DFT results

(2×1) Si(100) with H on every dimer atom, one each, etch step (*Si)2SiCl2 + Cl(g) → (*Si)SiCl3 + *Si• (Cl• breaking the Si-Si back bond; once the site has reacted with 1 HCl), lateral cell area of 1.18 nm² | r2SCAN+rVV10 (remark: the path was followed in a higher electronic state) | length of the Si–Cl bond formed in the reaction, in the product geometry: 2.06 angstrom